Crystal	Space group	Method	Relative energy of the sphalerite-type modification [meV/atom]
PbPo	Fm-3m	r²SCAN	222
LiI	Fm-3m	r²SCAN	-22
AsTe	Fm-3m	r²SCAN	369
B1 CaPo	-	r²SCAN+rVV10	320